Computed values

When CaTlSbBr6 in P312 is calculated with DFT-PBEsol, the V/N is 35.9 A^3/atom. We ran DFT-PBEsol on tetragonal B₂AsSb in P4̄m2, tetragonal (+1.5% shear strain between [100] and [001]) and found that its lowest zone-center optical phonon frequency (negative if imaginary) is 152.2 cm^-1, its mean phonon thermal conductivity κ_ph at a temperature of 300 K is 277.4 W/m·K, its κ_L (⊥ c, 300 K) is 315.8 W/m·K, its c-axis lattice thermal conductivity at 300 K is 200.6 W/m·K and its average κ_L at 300 K (isotopically pure) is 357.5 W/m·K. When tetragonal ordered Cd₀.₂₅Zn₀.₇₅O in P4̄m2, tetragonal is calculated with BLYP, the effective mass of electrons is 0.09 m₀. We ran GFN1-xTB (tight binding) on rhombohedral ordered In₀.₈Al₀.₂P in R3m, rhombohedral and found that its G_H is 26.64 GPa, its isotropic Young's modulus in the Voigt–Reuss–Hill (VRH) scheme is 70.65 GPa, its elastic stiffness c11 is 106.4 GPa, its elastic stiffness c12 is 50.28 GPa, its elastic stiffness c13 is 44.40 GPa and its elastic stiffness c33 is 117.2 GPa. We ran hybrid DFT (HSE06) on tetragonal V₄Cr in I4/m, tetragonal and found that its V/N is 12.6 A^3/atom. When rhombohedral Na₂PbSnCl₆ in R3, rhombohedral is calculated with DFT-PBEsol, the V/N is 28.0 A^3/atom. When NaRhTe2 in R-3m is calculated with PET-OMat-S (machine-learned potential), the V/N is 26.0 A^3/atom. We ran DFT (LDA) on rhombohedral InHBrI in R3m, rhombohedral and found that its density of states within about 0.2 eV of the Fermi energy is 0.616 states/eV per atom, its mean Fermi velocity ⟨v_F⟩ is 3.741 10⁵ m/s, its elastic stiffness c11 is 15.55 GPa, its elastic stiffness c12 is 96.61 GPa, its elastic stiffness c13 is 19.30 GPa and its elastic stiffness c33 is 36.75 GPa. When monoclinic Sc₂Se₃ (scandium(III) selenide) in P2₁/m, monoclinic is calculated with r²SCAN+D3(BJ)-ATM, the ΔH_f is -1.96 eV/atom. When tetragonal Pb₃SnTe₄ in P4/mmm, tetragonal is calculated with DFT-PBEsol, the G_H is 28.13 GPa, the isotropic Young's modulus in the Voigt–Reuss–Hill (VRH) scheme is 69.95 GPa, the elastic stiffness c11 is 81.74 GPa, the elastic stiffness c12 is 50.62 GPa and the elastic stiffness c13 is 3.87 GPa. We ran AM05 on Cs2NaZnF6 in Fm-3m (at 4 GPa) (remark: doubtful: the average over energy may be far from the value at the Fermi level itself, and can even change the other way) and found that its density of states within about 0.2 eV of the Fermi energy is 0.927 states/eV per atom. We ran hybrid DFT (HSE06) on tetragonal TiRhAl₂ in I4/mmm, tetragonal (at 4.5 GPa) and found that its density of states within about 0.2 eV of the Fermi energy is 0.487 states/eV per atom, its spin polarization near E_F is 81.67 % and its max. atomic spin moment m_s is 0.980 μ_B.